PBEsol+DMFT run on N2SrTi [R-3m], on the lattice of SrHfN2 finished: largest lasting moment of a d shell in the paramagnet = 0.022 μB, largest instantaneous moment of a d shell = 1.312 μB
PBEsol+DMFT run on As2Cl2O6Ti [P-3] finished: largest lasting moment of a d shell in the paramagnet = 0.045 μB, largest instantaneous moment of a d shell = 1.156 μB
PBEsol+DMFT run on BaMnZnF6 [P312] finished: largest lasting moment of a d shell in the paramagnet = 4.921 μB, largest instantaneous moment of a d shell = 4.928 μB
PBEsol+DMFT run on STe3V2 [P-3m1] finished: largest lasting moment of a d shell in the paramagnet = 0.755 μB, largest instantaneous moment of a d shell = 1.998 μB, mass enhancement of the quasiparticles = 1.679
PBEsol+DMFT run on VFe [Pm-3m] finished: largest lasting moment of a d shell in the paramagnet = 0.746 μB, largest instantaneous moment of a d shell = 1.877 μB, mass enhancement of the quasiparticles = 1.911
PBEsol+DMFT run on Ni3Sb [P63/mmc] finished: largest lasting moment of a d shell in the paramagnet = 0.085 μB, largest instantaneous moment of a d shell = 0.975 μB, mass enhancement of the quasiparticles = 1.506
PBEsol+DMFT run on Na2AuCoO4 [Cm], -0.75% biaxial strain in the (100) plane finished: largest lasting moment of a d shell in the paramagnet = 2.009 μB, largest instantaneous moment of a d shell = 2.180 μB
PBEsol+DMFT run on CoCu5 [Cmmm] finished: largest lasting moment of a d shell in the paramagnet = 1.266 μB, largest instantaneous moment of a d shell = 1.687 μB, mass enhancement of the quasiparticles = 3.898
PBEsol+DMFT run on ruthenium dioxide [P42/mnm] finished: largest lasting moment of a d shell in the paramagnet = 0.671 μB, largest instantaneous moment of a d shell = 1.667 μB, mass enhancement of the quasiparticles = 1.694
PBEsol+DMFT run on CrB [Cmcm], +2.25% shear strain between [001] and [010] finished: largest lasting moment of a d shell in the paramagnet = 0.199 μB, largest instantaneous moment of a d shell = 1.870 μB, mass enhancement of the quasiparticles = 1.252
PBEsol+DMFT run on In3Ni2 [P-3m1] finished: largest lasting moment of a d shell in the paramagnet = 0.029 μB, largest instantaneous moment of a d shell = 0.952 μB, mass enhancement of the quasiparticles = 1.212
PBEsol+DMFT run on AlCMoTa [P-6m2] finished: largest lasting moment of a d shell in the paramagnet = 0.078 μB, largest instantaneous moment of a d shell = 1.748 μB, mass enhancement of the quasiparticles = 1.063
PBEsol+DMFT run on AgAu3Pd6Sn2 [Cm] finished: largest lasting moment of a d shell in the paramagnet = 0.017 μB, largest instantaneous moment of a d shell = 0.654 μB, mass enhancement of the quasiparticles = 1.018
PBEsol+DMFT run on IrPd [P-6m2] finished: largest lasting moment of a d shell in the paramagnet = 0.060 μB, largest instantaneous moment of a d shell = 0.779 μB, mass enhancement of the quasiparticles = 1.043
PBEsol+DMFT run on C4NbZr3 [Cmmm] finished: largest lasting moment of a d shell in the paramagnet = 0.000 μB, largest instantaneous moment of a d shell = 1.639 μB, mass enhancement of the quasiparticles = 1.016
PBEsol+DMFT run on Al4CuRu [R-3m] finished: largest lasting moment of a d shell in the paramagnet = 0.056 μB, largest instantaneous moment of a d shell = 1.341 μB, mass enhancement of the quasiparticles = 1.052